First-principles data

At the DD-PBE0 level, monoclinic Se2S [P2_1, No. 4] ((001) in-plane biaxial strain of -3.6%, no out-of-plane cell relaxation) shows a calculated band gap of 2.4 eV.
At the PBEsol level, tetragonal TbTeF [P4/nmm, No. 129] shows an energy of formation of -2.5 eV/atom.
At the r²SCAN+rVV10 level, Hf2TiSe6 [C2/m] shows a calculated band gap of 0.2 eV.
According to BEEF-vdW, trigonal Ti3Hf3CN2 [P31m, No. 157] has a density of states within about 0.2 eV of the Fermi level of 1.014 states/eV per atom.
At the WC level, Hf4Ga2GeC [P-3m1] (remark: doubtful: it includes the strain energy of another functional's geometry) shows an energy of formation of -0.5 eV/atom.
At the PBEsol level, Cr4Mg2CAs [P-3m1] shows a volume of 13 Å³/atom.
At the rVV10 level, trigonal Sn2WTaS8 [P3m1, No. 156] shows a lowest optical phonon at the zone centre (negative if imaginary) of -58.97 cm⁻¹.
At the r²SCAN level, monoclinic CrAsS2 [C2/m, No. 12] shows an energy of formation of -0.5 eV/atom.
At the HSE06 level, rhombohedral AuRb2Cs3SbAs [R3m, No. 160] shows a calculated band gap of 1.4 eV.
At the PET-OMat-S (machine-learned potential) level, orthorhombic Sn2InAu4Sb [Pmm2, No. 25] shows a volume of 23 Å³/atom.
At the BEEF-vdW level, monoclinic Y5Ge2O12 [C2/m, No. 12] shows a volume of 13 Å³/atom.
According to HSE06, tetragonal VRb2Br5 [I4mm, No. 107] (uniaxial strain ε = -2.4% along [001]) has a net moment of 0.2 μB/atom.